Calculated properties

DD-r²SCAN predicts that the (V$_{O}$ + C$_{O}$) complex in α-Al$_{2}$O$_{3}$ (spin state with total moment 1 μB for defect charge -1 and 0 μB for defect charge -2, metastable form of the defect at charge -2) (remark: such values missed their lab check) has an emission width at 0 K (electron capture at charge -1) of 0.70 eV and an emission width at 0 K (hole capture at charge -2) of 0.59 eV.